Calculated properties

HSE06 gives Au2C (space group P6_3/mmc, hexagonal) a volume of 14.4 Å³/atom.
r²SCAN+D4 predicts that Sr3CuAg2As3 (space group R32) (at 2 GPa) has a volume of 23.3 Å³/atom.